Simulation summary

formula & symmetry & system & method & average distance between As and its 4 nearest neighbours [angstrom] \\
\hline
In2GaAlAs4 & Cm & - & DFT-PBEsol & 2.547 \\
Ga3AlP2As2 & Cm & - & DFT-r2SCAN & 2.436 \\
BaNi2AsP & Cmmm & periodic 1/1 multilayer & DFT-PBE & 2.397 \\